Computed values

## Hf₂BN (space group Cmcm)
HSE06 results
density of states within about 0.4 eV of the Fermi level: 0.237 states/eV per atom

## Ga4PAsSb2 (space group R3m)
r2SCAN results
lattice constant a: 4.138 Å
lattice constant c: 40.64 Å

## ZnAl (space group P4/nmm), (100) surface, thickness t = 7.0 Å
PBEsol results
computed band gap: 0.00 eV

## FeIr₂Rh (space group I4̄m2), (100) surface, thickness t = 7.5 Å
BEEF-vdW results
remark: doubtful: it includes the strain energy of another functional's geometry
surface energy: 2.59 J/m²

## GeSi₂ (space group Pmna)
PBEsol results
remark: doubtful
computed widest gap near the Fermi level: 0.245 eV
computed gap between filled and empty levels: 0.245 eV

## Ge5Si (space group P21/m), (010) surface, 6.0 Å film, hydrogen-capped
HISS results
computed smallest direct gap: 2.381 eV

## CaCO3 (space group P-1), (001) surface, 18.7 Å film
LDA results
electron affinity: 1.57 eV

## SrAg₄ (space group I4/mmm), (100) surface, thickness t = 4.3 Å
LDA results
computed band gap: 0.00 eV

## InSbSSe₂, isolated sheet
PBEsol results
remark: doubtful
electron affinity: 4.58 eV

## MoRu₂Ni₂ (space group Fmm2)
MACE-MPA-0 (machine-learned potential) results
bulk modulus: 252 GPa

## A15 V₃Pt, Fe_Pt, 1/8 substitution
LDA results
density of states within about 0.4 eV of the Fermi level: 1.207 states/eV per atom

## Co₅Pd (space group P3̄m1)
r2SCAN results
lattice constant a: 2.551 Å
lattice constant c: 12.39 Å
density: 9.542 g/cm³
mean distance to the nearest neighbour: 2.479 Å
shortest distance between two atoms: 2.457 Å